B3LYP-D4/C-PCM predicts that the fourth transition state in the aqueous cleavage of the Si-N bond of Si(NH2)3-N(CH3)SiH3 (a cluster model of SiCN) by HF with H3O⁺ (3 further explicit waters, etchant at 1 mol/L, its parts already together, associative path; at this point: H transfer) has a Si-N distance (bond to the leaving group) of 1.901 Å and a magnitude of the imaginary frequency of 712 cm-1.
B3LYP-D4/C-PCM predicts that the second intermediate in the aqueous cleavage of the Si-N bond of Si(OPO(OH)2)(OH)2-NHSiH3 (a cluster model of nitride in phosphoric acid) by HF2⁻ (3 further explicit waters, etchant at 1 mol/L, associative path; at this point: adduct) has a Si-N distance (bond to the leaving group) of 1.953 Å, a Si-F distance (new bond) of 1.700 Å and an angle between the new bond and the bond to the leaving group of 178 degrees.
B3LYP-D4/C-PCM predicts that the third transition state in the aqueous cleavage of the Si-N bond of Si(OH)3-NHSiH3 (a cluster model of silicon nitride) by H2O2 (keeping its O-O bond) (3 further explicit waters, etchant at 1 mol/L, associative path; at this point: Si-N breaks) has a Si-N distance (bond to the leaving group) of 2.603 Å and a magnitude of the imaginary frequency of 93 cm-1.
B3LYP-D4/C-PCM gives the second intermediate in the aqueous cleavage of the Si-N bond of Si(NHSiH3)(OSiH3)(OH)-NHSiH3 (a cluster model of silicon oxynitride) by water (3 further explicit waters, in pure water, associative path; at this point: adduct) a Si-N distance (bond to the leaving group) of 2.108 Å.
B3LYP-D4/C-PCM predicts that the first intermediate in the aqueous cleavage of the Si-N bond of Si(NHSiH3)2(NH2)-NHSiH3 (a cluster model of silicon nitride) by HF2⁻ (3 further explicit waters, etchant at 1 mol/L, associative path; at this point: adduct) has a Si-N distance (bond to the leaving group) of 1.743 Å, a Si-F distance (new bond) of 1.753 Å and an angle between the new bond and the bond to the leaving group of 89 degrees.
B3LYP-D4/C-PCM gives the third intermediate in the aqueous cleavage of the Si-N bond of Si(NH2)3-NHCH3 (a cluster model of SiCN) by HF with H3O⁺ (3 further explicit waters, etchant at 1 mol/L, its parts already together, associative path; at this point: adduct) a Si-N distance (bond to the leaving group) of 1.864 Å, a Si-O distance (new bond) of 1.637 Å and an angle between the new bond and the bond to the leaving group of 111 degrees.
B3LYP-D4/C-PCM gives the first activated complex formed as H₃PO₄ splits the silicon–nitrogen bond of Si(CH₃)(NH₂)₂-NHSiH₃ (a cluster mimicking SiCN) in aqueous solution (3 further explicit waters, etchant at 1 mol/L, associative path; at this point: Si-O forms) a Si-N distance (bond to the leaving group) of 1.725 Å, a magnitude of the imaginary frequency of 38 cm-1, a Si-O distance (forming bond) of 2.091 Å and an angle between the forming bond and the bond to the leaving group of 81 degrees.
B3LYP-D4/C-PCM predicts that the third transition state for Si–N bond cleavage by aqueous NH₂O⁻ in the silicon nitride cluster model Si(OH)₃-NHSiH₃ (3 further explicit waters, etchant at 1 mol/L, associative path; at this point: Si-N breaks and H transfer) has a Si-N distance (bond to the leaving group) of 2.137 Å and a magnitude of the imaginary frequency of 811 cm-1.
B3LYP-D4/C-PCM predicts that the fourth transition state in the aqueous cleavage of the Si-N bond of Si(OSiH3)2(OH)-NHSiH3 (a cluster model of silicon oxynitride) by water (3 further explicit waters, in pure water, associative path; at this point: Si-N breaks) has a Si-N distance (bond to the leaving group) of 2.505 Å and a magnitude of the imaginary frequency of 127 cm-1.
B3LYP-D4/C-PCM predicts that the fourth intermediate in the aqueous cleavage of the Si-N bond of Si(NH2)2(OH)-NHSiH3 (a cluster model of silicon nitride) by HF2⁻ with NH4⁺ (3 further explicit waters, etchant at 1 mol/L, its parts already together, associative path; at this point: adduct) has a Si-N distance (bond to the leaving group) of 1.929 Å.
B3LYP-D4/C-PCM gives the first transition state in the aqueous cleavage of the Si-N bond of Si(NH2)(OH)2-NH2 (a cluster model of silicon nitride) by HF2⁻ (3 further explicit waters, etchant at 1 mol/L, associative path; at this point: Si-F forms) a Si-N distance (bond to the leaving group) of 1.701 Å, a magnitude of the imaginary frequency of 128 cm-1, a Si-F distance (forming bond) of 2.429 Å and an angle between the forming bond and the bond to the leaving group of 79 degrees.
B3LYP-D4/C-PCM gives the fourth intermediate in the aqueous cleavage of the Si-N bond of SiF3-NHSiH3 (a cluster model of silicon nitride) by acetic acid (3 further explicit waters, etchant at 1 mol/L, associative path; at this point: adduct) a Si-N distance (bond to the leaving group) of 1.954 Å.